First-principles data

* Zn(acac) adsorbed on Ni(111), acac: acetylacetonate: rev-vdW-DF2 shortest Zn–Ni bond length between adsorbate and surface 2.43 angstrom, shortest O–Ni bond length between adsorbate and surface 2.04 angstrom, maximum C–C bond distance in the adsorbate 1.51 angstrom, maximum Zn-O bond length within the adsorbate 2.18 angstrom, length of the C–O bond in the adsorbed state 1.29 angstrom